First-principles data

Q: What does PBE give for CaCoRu₂B₂ [Cmmm]?
A: The magnetic moment is 0.0 μB/atom.

Q: What does r2SCAN give for Re₂NiIr [Cmcm]?
A: The magnetic moment is 0.0 μB/atom.

Q: What does r2SCAN+D4 give for ZrCl2 [P2/m]?
A: The magnetic moment is 0.0 μB/atom.

Task: estimate the PBE result for Ga₄BiSb₃ [I4̄2m].
Answer: magnetic moment 0.0 μB/atom

Task: estimate the r2SCAN result for Cu₃Si [I4/mmm].
Answer: magnetic moment 0.0 μB/atom

Q: What does PBE give for Pb₂PaO₄Cl [P4/mmm]?
A: The magnetic moment is 0.0 μB/atom.

Task: estimate the r2SCAN+rVV10 result for SrCuTeF [P4/nmm].
Answer: magnetic moment 0.0 μB/atom

Task: estimate the r2SCAN result for Cs3TlICl5 [F-43m].
Answer: magnetic moment 0.0 μB/atom

Task: estimate the r2SCANh result for SrHgO₂ [R3̄m].
Answer: magnetic moment 0.0 μB/atom

Q: What does r2SCAN+rVV10 give for HfCl3 [P-62m]?
A: The magnetic moment is 0.0 μB/atom.

Task: estimate the r2SCAN result for Li₃B₂Cl₉ [P2₁].
Answer: magnetic moment 0.0 μB/atom

Task: estimate the r2SCAN result for Cs₂AuBi [Cmcm].
Answer: magnetic moment 0.0 μB/atom

Task: estimate the HSE06 result for PbMgF₆ [R3̄].
Answer: magnetic moment 0.0 μB/atom

Q: What does PBEsol give for MoFe₃ [P6₃/mmc]?
A: The magnetic moment is 0.3 μB/atom.

Task: estimate the r2SCAN result for Cs2NaTaS4 [Cmc21].
Answer: magnetic moment 0.0 μB/atom

Q: What does r2SCAN give for AgBiTe₂ [R3̄m]?
A: The magnetic moment is 0.0 μB/atom.

Task: estimate the r2SCAN+rVV10 result for CrOF [P4₁2₁2].
Answer: magnetic moment 0.0 μB/atom

Q: What does r2SCAN give for ThMgSi [I4/mmm]?
A: The magnetic moment is 0.0 μB/atom.

Task: estimate the r2SCAN+rVV10 result for K₂NiRuH₆ [Fm3̄m].
Answer: magnetic moment 0.0 μB/atom

Q: What does r2SCAN give for PtBe₂ [P6₂22]?
A: The magnetic moment is 0.0 μB/atom.

Task: estimate the r2SCAN result for Eu₃Ga₄Si₂ [P6̄2m].
Answer: magnetic moment 0.8 μB/atom

Task: estimate the HSE06+D3 result for BaGeOTeSe [P2₁2₁2₁].
Answer: magnetic moment 0.0 μB/atom

Task: estimate the r2SCAN result for Fe2RhAu2 [I4/mmm].
Answer: magnetic moment 0.0 μB/atom

Task: estimate the PBE result for ZrPt [Pm-3m].
Answer: magnetic moment 0.0 μB/atom

Task: estimate the r2SCAN+rVV10 result for Na₄AuGa [I4/mcm].
Answer: magnetic moment 0.0 μB/atom

Task: estimate the HSE06 result for CaLu₂HfO₆ [R3].
Answer: magnetic moment 0.0 μB/atom

Q: What does r2SCAN give for MoMn2Co3As3 [Imm2]?
A: The magnetic moment is 0.9 μB/atom.

Task: estimate the r2SCAN+rVV10 result for chalcopyrite-ordered GaSb₀.₅As₀.₅.
Answer: magnetic moment 0.0 μB/atom

Task: estimate the r2SCAN result for MgS [Pm3̄m].
Answer: magnetic moment 0.1 μB/atom

Q: What does PBE0 give for MgHfO3 [R-3]?
A: The magnetic moment is 0.0 μB/atom.

Q: What does r2SCAN+U give for MnO(OH) [Cm]?
A: The magnetic moment is 0.0 μB/atom.

Q: What does HSEsol give for MgPo [P6₃mc]?
A: The magnetic moment is 0.0 μB/atom.